transition-state theory on optB88-vdW//r2SCAN+rVV10 predicts that the reaction O-H* + Hf(OtBu)4 → O-Hf(OtBu)3* + tBuOH (Hf(OtBu)4 = tetrakis(tert-butoxo)hafnium) at a full inhibitor layer of acetylacetone (enol) (bound by Hacac + OH* → C5H7O2* + H2O; 3.3 per nm²), less one molecule per cell, on amorphous HfO2 with 6.7 OH per nm² (1.19 nm² cell, gas at 10 Pa) (remark: not checked against measurements; a surface atom is drawn up, over an unknown barrier; an unconfirmed saddle; crowded by its periodic images; one patch of a glass that a learned potential made; with estimated vibrations) has a log10 of the net turnover frequency in s⁻¹ at 150 °C, neglecting competing reactions of -14.8, a log10 of the net turnover frequency in s⁻¹ at 250 °C, neglecting competing reactions of -13.5 and a log10 of the net turnover frequency in s⁻¹ at 350 °C, neglecting competing reactions of -12.7.
transition-state theory on ωB97M-V//r2SCAN+rVV10 gives the reaction O-H* + Hf(NMe2)4 → O-Hf(NMe2)3* + HNMe2 (Hf(NMe2)4 = tetrakis(dimethylamido)hafnium) at a full inhibitor layer of butyltrihydroxysilane (bound by Si(nBu)(OH)3 + H* → SiC4H11O2* + H2O; 2.8 per nm²), less one molecule per cell, on a-SiO₂ slab with 4.1 surface OH per nm² (1.45 nm² cell, gas at 10 Pa) (remark: not checked against measurements; from a constrained structure, not a true saddle; one patch of a glass that a learned potential made; the slab has a lower form; with estimated vibrations) a log10 of the net turnover frequency in s⁻¹ at 150 °C, neglecting competing reactions of 4.1, a log10 of the net turnover frequency in s⁻¹ at 250 °C, neglecting competing reactions of 4.1 and a log10 of the net turnover frequency in s⁻¹ at 350 °C, neglecting competing reactions of 4.0.
transition-state theory on ωB97M-V//r2SCAN+rVV10 predicts that the reaction O-H* + MoO2Cl2 → O-MoOCl2(OH)* on a-WO₃ with 4.1 OH/nm² (W native oxide model) (1.46 nm² cell, gas at 10 Pa) (remark: r2SCAN+rVV10 missed its lab check on sticking probabilities; one patch of a glass that a learned potential made; the product can fall back, so it assumes a further step that takes 1 s; with estimated vibrations) has a log10 of the net turnover frequency in s⁻¹ at 150 °C, neglecting competing reactions of -5.5, a log10 of the net turnover frequency in s⁻¹ at 250 °C, neglecting competing reactions of -7.1, a log10 of the net turnover frequency in s⁻¹ at 350 °C, neglecting competing reactions of -8.2 and a log10 of the net turnover frequency in s⁻¹ at 450 °C, neglecting competing reactions of -9.0.
transition-state theory on HSE06-D3(BJ)//r2SCAN+rVV10 gives the reaction Ru(tmm)(CO)3 → Ru(tmm)(CO)2* + CO (Ru(tmm)(CO)3 = tricarbonyl(trimethylenemethane)ruthenium) at a full inhibitor layer of bis(dimethylamino)dimethylsilane (bound by SiMe2(NMe2)2 + H* → SiC4H12N* + C2H7N; 2.0 per nm²) on β-Si₃N₄(0001) with mixed OH/NH termination (6.0 and 6.0 groups per nm², respectively) (1.50 nm² cell, gas at 10 Pa) (remark: not checked against measurements; from a constrained structure, not a true saddle; the final products' energy is unknown; the slab has a lower form; with estimated vibrations) a log10 of the net turnover frequency in s⁻¹ at 150 °C, neglecting competing reactions of -40.3, a log10 of the net turnover frequency in s⁻¹ at 250 °C, neglecting competing reactions of -32.6 and a log10 of the net turnover frequency in s⁻¹ at 350 °C, neglecting competing reactions of -27.4.
transition-state theory on ωB97M-V//r2SCAN+rVV10 gives the reaction F* + HfCl4 → Cl* + HfFCl3 on amorphous Al2O3 with 7.2 F per nm² (1.11 nm² cell, gas at 10 Pa) (remark: r2SCAN+rVV10 missed its lab check on sticking probabilities; a higher saddle may lie on the way; a lower path may exist; includes a rearrangement of the surface; one patch of a glass that a learned potential made; other bonds change too; the saddle may be that of another motion; the slab has a lower form; with estimated vibrations) a log10 of the net turnover frequency in s⁻¹ at 150 °C, neglecting competing reactions of -0.5, a log10 of the net turnover frequency in s⁻¹ at 250 °C, neglecting competing reactions of 2.6, a log10 of the net turnover frequency in s⁻¹ at 350 °C, neglecting competing reactions of 3.7 and a log10 of the net turnover frequency in s⁻¹ at 450 °C, neglecting competing reactions of 3.4.
transition-state theory on r2SCAN+rVV10 predicts that the reaction Ti(NMe2)4 → C8H23N4Ti* + H* (by C-H scission; Ti(NMe2)4 = tetrakis(dimethylamido)titanium) at a full inhibitor layer of butanethiol (bound by BuSH → C4H9S* + ½ H2; 5.7 per nm²) on clean ruthenium (0001) surface (1.57 nm² cell, gas at 10 Pa) (remark: not checked against measurements; a surface atom is drawn up, over an unknown barrier; from a constrained structure, not a true saddle; the final products' energy is unknown; with estimated vibrations) has a log10 of the net turnover frequency in s⁻¹ at 150 °C, neglecting competing reactions of -60.0, a log10 of the net turnover frequency in s⁻¹ at 250 °C, neglecting competing reactions of -49.8 and a log10 of the net turnover frequency in s⁻¹ at 350 °C, neglecting competing reactions of -42.9.
transition-state theory on r2SCAN+rVV10 predicts that the reaction C7H5O* + H2 → benzaldehyde + H* at a full inhibitor layer of benzaldehyde (bound by benzaldehyde → C7H5O* + ½ H2; 2.0 per nm²) on clean tungsten (110) surface (1.48 nm² cell, gas at 10 Pa) (remark: this method missed its lab check on layers' densities and losses; a lower path may exist; the loss may only thin the layer; with estimated vibrations) has a log10 of the net turnover frequency in s⁻¹ at 150 °C, neglecting competing reactions of -44.0, a log10 of the net turnover frequency in s⁻¹ at 250 °C, neglecting competing reactions of -31.7, a log10 of the net turnover frequency in s⁻¹ at 350 °C, neglecting competing reactions of -23.5 and a log10 of the net turnover frequency in s⁻¹ at 450 °C, neglecting competing reactions of -17.7.
transition-state theory on rev-vdW-DF2//r2SCAN+rVV10 gives the reaction [C5H7N2]* + Ru(tmm)(CO)3 → [C5H7N2]Ru(tmm)(CO)2* + CO (Ru(tmm)(CO)3 = tricarbonyl(trimethylenemethane)ruthenium) at a full inhibitor layer of 1,3-dimethylimidazol-2-ylidene (bound by IMe → C5H7N2* + ½ H2; 3.4 per nm²) on clean copper (111) surface (1.48 nm² cell, gas at 10 Pa) (remark: not checked against measurements; from a constrained structure, not a true saddle; the final products' energy is unknown; with estimated vibrations) a log10 of the net turnover frequency in s⁻¹ at 150 °C, neglecting competing reactions of -45.8, a log10 of the net turnover frequency in s⁻¹ at 250 °C, neglecting competing reactions of -37.2 and a log10 of the net turnover frequency in s⁻¹ at 350 °C, neglecting competing reactions of -31.3.